Computed values

formula, space group, functional, remark, result
orthorhombic GaTaO4, "Imm2, #44", DFT-HSE06, -, density 7.991 g/cm³; average distance from each atom to its closest neighbor 1.935 Å; lattice parameter a 6.557 Å; lattice parameter b 6.581 Å; unit-cell parameter c 12.12 Å
orthorhombic Co2Ag3Ir3, "Amm2, #38", DFT-r2SCAN, -, total magnetic moment per atom 0.81 Bohr magnetons per atom
BaMnAl6, P4/mmm, MACE-MPA-0 (machine-learned potential), without LO-TO splitting, maximum zone-center phonon frequency (no LO-TO splitting) 329 cm⁻¹
tetragonal CsNa2TaSe4, "I-42m, #121", AM05, -, bulk modulus K 17 GPa